With SCAN+rVV10, we obtain for Cr6 Fe1 Pd5 (space group Immm) a net moment of 1.6 μB per atom. With LDA, we obtain for CuFeS2 (space group P-4m2) (on the lattice of CuAlS2) a net moment of 0.4 μB per atom. With r2SCAN, we obtain for Co5 Zr1 (space group F4̄3m) (-2.4% uniaxial deformation along [111]) a net moment of 1.3 μB per atom. With PBEsol, we obtain for Fe2 Pd1 Pt1 Te8 (space group C2/m) a net moment of 0.2 μB per atom. Calculations on Al3 Mn1 Pb2 Y3 (space group P6̄2m) with optPBE-vdW yield a net moment of 0.2 μB per atom. Calculations on Cs2 Mn1 O4 Rb1 (space group Imm2) (two-up, one-down spin sequence) with HSE06 yield a net moment of 0.1 μB per atom. With LDA, we obtain for Co4 Rh1 (space group I4/m) (P = 8 GPa) a net moment of 1.1 μB per atom. With HSE06, we obtain for O3 Ru1 V1 (space group R3̄) (remark: doubtful) a net moment of 0.2 μB per atom. With rev-vdW-DF2, we obtain for S5 Te3 V2 W2 (space group P3m1) (lattice parameters set to W₂Mo₂S₅Te₃ values) a net moment of 0.1 μB per atom. Calculations on Fe3 Ru5 (space group P2/m) with r2SCAN yield a net moment of 0.0 μB per atom. With r2SCAN, we obtain for Al6 Cr1 Ti1 (space group P4/mmm) a net moment of 0.3 μB per atom. With HSE06, we obtain for Cl6 Fe1 Mg1 (space group R3̄) (AFM, alternating (101̄1) planes) a net moment of 0.0 μB per atom. Calculations on Fe3 Mn1 Ni1 Pd3 (space group Pmm2) with mBEEF yield a net moment of 1.9 μB per atom. With PBEsol+SOC, we obtain for Ag2 Mg1 Ti4 Zn1 (space group R3̄m) a net moment of 0.3 μB per atom. Calculations on Al1 Cr2 O6 Sb1 (space group R3) with HSEsol yield a net moment of 0.6 μB per atom. With WC, we obtain for C1 Ga1 Hf1 Mn1 (space group P6̄m2) a net moment of 0.3 μB per atom.